Within rev-vdW-DF2, the reaction Ir(MeCp)(cod)* → Ir(cod)* + (MeCp)* on Ir(111) precovered with 3.7 NH per nm² (1.61 nm² cell, cod: 1,5-cyclooctadiene) (remark: the layer has a lower arrangement that the search missed; the barrier may be too high, as the path starts above the reactants' lowest state; the search may have missed a lower arrangement of the layer; the saddle is mainly another motion than the bond's breaking) is found to have an iridium-carbon distance in the activated complex (bond being broken) of 2.13 Å, a rigid-slab imaginary frequency at the first-order saddle point, given as a positive number of 64 cm⁻¹, a net Bader charge on the adsorbate in the activated complex of 0.21 e and a change in forward activation energy on including zero-point energy of -0.11 eV.